Calculated properties

| Formula | Symmetry | Case | Method | Remark | Formation energy from the elements [eV atom⁻¹] | expt. |
|---|---|---|---|---|---|---|
| Ni3Ag3Sn2 | P-4m2 | - | r2SCAN meta-GGA | doubtful: it includes the strain energy of another functional's geometry | 0.05 | - |
| CdTe | - | - | DFT (PBE) | doubtful: it includes the strain energy of another functional's geometry | -0.43 | formation enthalpy = -99.6 kJ/mol, or -0.516 eV/atom (298 K) |
| NiAs-type SnIr | - | - | DFT (PBEsol) | doubtful: it includes the strain energy of another functional's geometry | -0.22 | - |
| ordered Al0.25Ga0.75As | Cm | - | PBEsol+D3 | - | -0.35 | - |
| BiNa2SbO6 | R3 | - | r2SCAN meta-GGA | - | -1.58 | - |
| In2Zn2Se3S | P4/mmm | - | r2SCAN meta-GGA | - | -0.53 | - |
| SiGe2N4 | P21/m | - | PET-OMAD-S (machine-learned potential) | - | -0.54 | - |
| Ta3NbS8 | - | sheet | DFT (PBEsol) | - | -1.12 | - |